Within vdW-DF3-opt2, B2N3Sc [P63/m, hexagonal] (fixed AlB2N3 cell) is found to have a calculated band gap E_g of 1.67 eV.
Within LDA+U, CuO6TaV [P-1, triclinic] (P-1 ordering, 67% unlike pairs) (remark: not the ground state) is found to have a maximum local spin moment of 0.689 Bohr magnetons.
Within DFT-LDA, Rb2TeO4 (rubidium tellurate) [I4/mmm, tetragonal] is found to have a hole effective mass (harmonic mean over directions) of 2.085 mₑ.
Within DFT (PBEsol), AgAl6Cu2Pt [P3m1, trigonal] is found to have a lowest zone-centre optic mode frequency (negative when imaginary) of 67.69 1/cm.
ordered PbS0.25Se0.5Te0.25 [P2/m, monoclinic] was studied in PET-OMAD-S (machine-learned potential), where its volume per atom equals 29.1 Å^3/atom.
Within DFT (r2SCAN), H6Sr2Zn [I4/mmm, tetragonal] is found to have a formation energy of -0.46 eV per atom.
LiO2Ta [P63/mmc, hexagonal] was studied in DFT (r2SCAN), where its calculated band gap E_g equals 2.11 eV.
C4H6Cl10Ge4 [P-1, triclinic] was studied in rVV10, where its m_e* equals 1.56 mₑ.